DFT results

Formula; Case; Method; Remark; Formation energy at the most stable site (charge -1, as a hydroxyl beside two trapped electrons) [eV]
interstitial H in amorphous InGaZnO4 of low density (4.75 g/cm³); 168-atom sample no. 3, Fermi level at the conduction band minimum, against ½H2; DD-PBE0; "a learned potential made the glass; not checked against measurements; includes a lasting rearrangement of the glass"; -0.62